First-principles data

Formula & Symmetry & Theory & Result \\
\hline
rhombohedral TiNbC2 & R3m, no. 160 & DFT (LDA) & electronic DOS in a window of about ±0.2 eV centered on the Fermi energy 0.456 states/eV per atom; average Fermi velocity 3.304 10⁵ m/s \\
Cs2NaLiSe2 & P-4m2 & DFT (LDA) & CBM effective mass 0.35 m_0 \\